At the harmonic transition-state theory on optB88-vdW//rev-vdW-DF2 level, the elementary step SiH2I2* → SiH2I* + I* on the I-precovered (6.3 per nm²) Si-terminated CoSi2(111) surface (1.12 nm² cell) (remark: the same calculation in rev-vdW-DF2 missed its lab check on clean surfaces' barriers; the layer has a lower arrangement that the search missed; a lower path may have been missed) shows a log10 of the forward rate constant in s⁻¹ at 200 °C of -0.8, a log10 of the forward rate constant in s⁻¹ at 300 °C of 1.5, a log10 of the forward rate constant in s⁻¹ at 400 °C of 3.1 and a log10(reaction probability per collision from the gas) at 300 °C, site blocking by the layer ignored of -10.4. At the harmonic transition-state theory on r2SCAN+rVV10//rev-vdW-DF2 level, the reaction Ni(CH2CHCH2)* → Ni* + CH2CHCH2* on Ni/Si-terminated NiSi(010) (axes b < a < c) (remark: the same calculation in rev-vdW-DF2 missed its lab check on barriers; only an estimate, as no saddle converged) shows a log10 of the forward rate constant in s⁻¹ at 200 °C of 4.0, a log10 of the forward rate constant in s⁻¹ at 300 °C of 5.6, a log10 of the forward rate constant in s⁻¹ at 400 °C of 6.8 and a log10 of the reverse reaction rate per site in s⁻¹ at unit coverages and 300 °C of 5.0. According to harmonic transition-state theory on optB88-vdW//rev-vdW-DF2, the reaction SiI2OH* → SiIOH* + I* on Mo/Si-terminated tetragonal MoSi2(110) (remark: the same calculation in rev-vdW-DF2 missed its lab check on barriers) has a log10 of the forward rate constant in s⁻¹ at 200 °C of 11.7, a log10 of the forward rate constant in s⁻¹ at 300 °C of 11.8, a log10 of the forward rate constant in s⁻¹ at 400 °C of 11.9 and a log10 of the reverse reaction rate per site in s⁻¹ at unit coverages and 300 °C of 12.6. At the harmonic transition-state theory on RPBE//rev-vdW-DF2 level, the reaction O2* → 2 O* on Ru(0001) precovered with 3.1 Me-amd per nm² (1.59 nm² cell, Me-amd: N,N'-dimethylacetamidinate) shows a log10 of the forward rate constant in s⁻¹ at 200 °C of 12.2, a log10 of the forward rate constant in s⁻¹ at 300 °C of 12.3, a log10 of the forward rate constant in s⁻¹ at 400 °C of 12.4 and a log10 of the reverse reaction rate per site in s⁻¹ at unit coverages and 300 °C of -15.6. According to harmonic transition-state theory on optB88-vdW//rev-vdW-DF2, the reaction Zr(CH3CH(CH2)CH3)Cl3* → Zr(CH3C(CH2)CH3)Cl3* + H* on Al-terminated D023-ZrAl3(110) (remark: the same calculation in rev-vdW-DF2 missed its lab check on barriers; the barrier may be too low, as DFT didn't follow the whole path) has a log10 of the forward rate constant in s⁻¹ at 200 °C of 9.0, a log10 of the forward rate constant in s⁻¹ at 300 °C of 9.8, a log10 of the forward rate constant in s⁻¹ at 400 °C of 10.3 and a log10 of the reverse reaction rate per site in s⁻¹ at unit coverages and 300 °C of 9.0. At the harmonic transition-state theory on optB88-vdW//rev-vdW-DF2 level, the reaction Hf(N(CH3)2)CpN* → Hf(N(CH3)2)(Cp)* + N* on Hf/N-terminated HfN(100) (remark: the same calculation in rev-vdW-DF2 missed its lab check on barriers) shows a log10 of the forward rate constant in s⁻¹ at 200 °C of -14.6, a log10 of the forward rate constant in s⁻¹ at 300 °C of -9.8, a log10 of the forward rate constant in s⁻¹ at 400 °C of -6.4 and a log10 of the reverse reaction rate per site in s⁻¹ at unit coverages and 300 °C of 9.2. At the harmonic transition-state theory on RPBE//rev-vdW-DF2 level, Mo(CH2CHCH2)4* → Mo(CH2CHCH2)3* + CH2CHCH2* on Mo(110) precovered with 11.4 H atoms/nm² (1.75 nm² cell) (remark: may be too fast, as any rise to the separated fragments isn't counted; the reactant is unbound in this method, so this means little) shows a log10 of the forward rate constant in s⁻¹ at 200 °C of 3.6, a log10 of the forward rate constant in s⁻¹ at 300 °C of 5.3 and a log10 of the forward rate constant in s⁻¹ at 400 °C of 6.5. According to harmonic transition-state theory on rev-vdW-DF2, the Cp_ad → CHCHCHCHCH_ad reaction on the (111) face of Cu (remark: this method missed its lab check on barriers) has a log10 of the forward rate constant in s⁻¹ at 200 °C of -7.5, a log10 of the forward rate constant in s⁻¹ at 300 °C of -4.0, a log10 of the forward rate constant in s⁻¹ at 400 °C of -1.6 and a decadic logarithm of the backward rate coefficient in s⁻¹ at 300 °C of 9.2. According to harmonic transition-state theory on r2SCAN+rVV10//rev-vdW-DF2, WCl5* → WCl4* + Cl* on tetragonal WSi2(112), Si-terminated, 3.2 N(CH3)2 nm⁻² precoverage (1.24 nm² cell) (remark: the same calculation in rev-vdW-DF2 missed its lab check on clean surfaces' barriers; only an estimate, as no saddle converged; may be too fast, as any rise to the separated fragments isn't counted) has a log10 of the forward rate constant in s⁻¹ at 200 °C of 11.7, a log10 of the forward rate constant in s⁻¹ at 300 °C of 11.8, a log10 of the forward rate constant in s⁻¹ at 400 °C of 11.9 and a log10(reaction probability per collision from the gas) at 300 °C, site blocking by the layer ignored of 0.0. At the harmonic transition-state theory on r2SCAN+rVV10//rev-vdW-DF2 level, the reaction IrO(CH2CHCH2)* → Ir(CH2CHCH2)* + O* on Ir(100) (remark: the same calculation in rev-vdW-DF2 missed its lab check on barriers) shows a log10 of the forward rate constant in s⁻¹ at 200 °C of 5.1, a log10 of the forward rate constant in s⁻¹ at 300 °C of 6.4, a log10 of the forward rate constant in s⁻¹ at 400 °C of 7.4 and a log10 of the reverse reaction rate per site in s⁻¹ at unit coverages and 300 °C of 5.5. According to harmonic transition-state theory on r2SCAN+rVV10//rev-vdW-DF2, AlH(CH3)2* dissociation to AlH(CH3)* and CH3* on the Al-terminated Al3Ta(110) surface at a precoverage of 7.2 Br nm⁻² (1.4 nm² cell) (remark: the same calculation in rev-vdW-DF2 missed its lab check on clean surfaces' barriers; the surface itself rearranges; the layer rearranges into a lower form than its reference; the layer has a lower arrangement that the search missed; counts from the reactant's rearranged layer; the top may be too high, as its layer is in a higher form than the reactant's; may include a further rebuilding of the surface) has a log10 of the forward rate constant in s⁻¹ at 200 °C of 8.0, a log10 of the forward rate constant in s⁻¹ at 300 °C of 8.6 and a log10 of the forward rate constant in s⁻¹ at 400 °C of 9.0. At the harmonic transition-state theory on optB88-vdW//rev-vdW-DF2 level, SiHBr2_ads → SiBr2_ads + H_ads on silicon-terminated Mo5Si3(110) (remark: the same calculation in rev-vdW-DF2 missed its lab check on barriers) shows a log10 of the forward rate constant in s⁻¹ at 200 °C of 6.3, a log10 of the forward rate constant in s⁻¹ at 300 °C of 7.5, a log10 of the forward rate constant in s⁻¹ at 400 °C of 8.4 and a log10 of the reverse reaction rate per site in s⁻¹ at unit coverages and 300 °C of 5.9. At the harmonic transition-state theory on RPBE//rev-vdW-DF2 level, I loss from TiI4* to give TiI3* and I* on the Al-terminated (110) facet of Al3Ti already carrying 17.1 H adatoms per nm² (1.4 nm² cell) (remark: the surface itself rearranges; the layer rearranges into a higher form than its reference, and a lower one may exist; an adsorbed state may be short-lived; it may split as it lands; the search may have missed a lower arrangement of the layer; may be too fast, as any rise to the separated fragments isn't counted; the reactant is unbound in this method, so this means little) shows a log10 of the forward rate constant in s⁻¹ at 200 °C of 13.0, a log10 of the forward rate constant in s⁻¹ at 300 °C of 13.1 and a log10 of the forward rate constant in s⁻¹ at 400 °C of 13.1. At the harmonic transition-state theory on rev-vdW-DF2 level, the reaction Ni(CH2CHCH2)(Cp)* → Ni(cyclo[CCHCHCHCH])(CH2CHCH2)* + H* on Si-terminated NiSi2(111) precovered with 7.8 Cl per nm² (1.15 nm² cell) (remark: this method missed its lab check on clean surfaces' barriers; the surface itself rearranges; the layer rearranges into a higher form than its reference, and a lower one may exist; a lower path may have been missed; may be too fast, as any rise to the separated fragments isn't counted) shows a log10 of the forward rate constant in s⁻¹ at 200 °C of -10.4, a log10 of the forward rate constant in s⁻¹ at 300 °C of -6.6, a log10 of the forward rate constant in s⁻¹ at 400 °C of -3.9 and a log10(reaction probability per collision from the gas) at 300 °C, site blocking by the layer ignored of -18.2. At the harmonic transition-state theory on rev-vdW-DF2 level, CH2CHCH(CH2)O* → CH2CHCHCH2* + O* on Rh(100) (remark: this method missed its lab check on barriers) shows a log10 of the forward rate constant in s⁻¹ at 200 °C of 7.0, a log10 of the forward rate constant in s⁻¹ at 300 °C of 8.2, a log10 of the forward rate constant in s⁻¹ at 400 °C of 9.0 and a log10 of the reverse reaction rate per site in s⁻¹ at unit coverages and 300 °C of -0.5. At the harmonic transition-state theory on rev-vdW-DF2 level, the reaction cyclo[CH2CH2CHCHCH]* → CpH* + H* on Si/Ti-terminated Ti5Si3(0001) (remark: this method missed its lab check on barriers; the program warned about an electronic state) shows a log10 of the forward rate constant in s⁻¹ at 200 °C of 6.8, a log10 of the forward rate constant in s⁻¹ at 300 °C of 8.0, a log10 of the forward rate constant in s⁻¹ at 400 °C of 8.9 and a log10 of the reverse reaction rate per site in s⁻¹ at unit coverages and 300 °C of -1.5. According to harmonic transition-state theory on rev-vdW-DF2, *HCN → *CH + *N on the Al/Ru-terminated RuAl(110) facet (remark: this method missed its lab check on barriers) has a log10 of the forward rate constant in s⁻¹ at 200 °C of -1.6, a log10 of the forward rate constant in s⁻¹ at 300 °C of 1.0, a log10 of the forward rate constant in s⁻¹ at 400 °C of 2.8, a log10 of the reverse reaction rate per site in s⁻¹ at unit coverages and 300 °C of -3.1 and a log10 of the reactive sticking probability at 300 °C of 0.0. According to harmonic transition-state theory on RPBE//rev-vdW-DF2, the reaction SiH3OCH3* → CH3O* + SiH3* on Si-terminated ZrSi2(021) (axes c < a < b) (remark: the reactant is unbound in this method, so this means little) has a log10 of the forward rate constant in s⁻¹ at 200 °C of 11.5, a log10 of the forward rate constant in s⁻¹ at 300 °C of 11.8 and a log10 of the forward rate constant in s⁻¹ at 400 °C of 12.1. At the harmonic transition-state theory on optB88-vdW//rev-vdW-DF2 level, the reaction Sc(CH3NCH2)(N(CH3)2)* → Sc(N(CH3)2)* + CH3NCH2* on Sc/Si-terminated ScSi(010) (axes c < a < b) (remark: the same calculation in rev-vdW-DF2 missed its lab check on barriers) shows a log10 of the forward rate constant in s⁻¹ at 200 °C of -8.4, a log10 of the forward rate constant in s⁻¹ at 300 °C of -4.6, a log10 of the forward rate constant in s⁻¹ at 400 °C of -1.9 and a log10 of the reverse reaction rate per site in s⁻¹ at unit coverages and 300 °C of 9.5. At the harmonic transition-state theory on RPBE//rev-vdW-DF2 level, the reaction CHCHCHCHCHCH* → CHCHCHCHCHC* + H* on Pt(111) shows a log10 of the forward rate constant in s⁻¹ at 200 °C of 5.7, a log10 of the forward rate constant in s⁻¹ at 300 °C of 7.0, a log10 of the forward rate constant in s⁻¹ at 400 °C of 7.9 and a log10 of the reverse reaction rate per site in s⁻¹ at unit coverages and 300 °C of 5.3. At the harmonic transition-state theory on rev-vdW-DF2 level, the reaction SiCl4* → SiCl3* + Cl* on Si-terminated PtSi(011) (axes b < a < c) precovered with 3.8 PF3 per nm² (1.58 nm² cell) (remark: this method missed its lab check on clean surfaces' barriers; the layer has a lower arrangement that the search missed; the barrier may be too high, as the path starts above the reactants' lowest state; the surface itself rearranges; the layer rearranges into a higher form than its reference, and a lower one may exist; may be too fast, as any rise to the separated fragments isn't counted) shows a log10 of the forward rate constant in s⁻¹ at 200 °C of -0.7, a log10 of the forward rate constant in s⁻¹ at 300 °C of 1.5, a log10 of the forward rate constant in s⁻¹ at 400 °C of 3.1 and a log10(reaction probability per collision from the gas) at 300 °C, site blocking by the layer ignored of -11.5. According to harmonic transition-state theory on r2SCAN+rVV10//rev-vdW-DF2, the reaction Al(CH3)3* + NiCl2* → Al(CH3)3Cl* + NiCl* on the Al-terminated NiAl(100) surface (remark: the same calculation in rev-vdW-DF2 missed its lab check on barriers; only an estimate, as no saddle converged; further bonds break past the saddle) has a log10 of the forward reaction rate per site in s⁻¹ at unit coverages and 200 °C of 10.0, a log10 of the forward reaction rate per site in s⁻¹ at unit coverages and 300 °C of 10.6 and a log10 of the forward reaction rate per site in s⁻¹ at unit coverages and 400 °C of 10.9. At the harmonic transition-state theory on r2SCAN+rVV10//rev-vdW-DF2 level, AlH(CH3)2* → AlH(CH3)* + CH3* on Al-terminated Ni2Al3(10-11) (remark: the same calculation in rev-vdW-DF2 missed its lab check on barriers) shows a log10 of the forward rate constant in s⁻¹ at 200 °C of 11.1, a log10 of the forward rate constant in s⁻¹ at 300 °C of 11.2, a log10 of the forward rate constant in s⁻¹ at 400 °C of 11.3, a log10 of the reverse reaction rate per site in s⁻¹ at unit coverages and 300 °C of 6.2 and a log10 of the reactive sticking probability at 300 °C of 0.0.